Calculated properties

According to DFT-r2SCAN, a Zn atom (bonded to 4 O; 3.90 Å from the defect) at interstitial H (charge -1; as a hydroxyl; nearest metals Ga at 2.5 Å, Zn at 2.7 Å, In at 2.8 Å, In at 3.1 Å and In at 3.1 Å) in amorphous InGaZnO4 of low density (4.75 g/cm³) (remark: not checked against measurements; a learned potential made the glass; metals trap two of the electrons, and in HSE06 such forms are almost never as stable as charge +1; includes a lasting rearrangement of the glass; without the cell's charged background, about 0.2 eV higher per unit of positive charge; with the core hole its sign may differ) has an initial-state Zn 1s core-level binding energy shift relative to the Zn average in the defect-free film of 0.34 eV and a Zn 1s binding energy shift without final-state effects, relative to the same atom in the absence of the defect of -0.25 eV.